## GaAs (F-43m) with Ge on 3.7% of the As sites (8.1×10²⁰ cm⁻³), periodic array of neutral dopants, at the undoped r2SCAN lattice, no spin-orbit coupling
HSE06 on r2SCAN geometries results
remark: not checked against measurements
distance of EF below the VB edge (undoped host, equal number of holes, jellium countercharge): 0.264 eV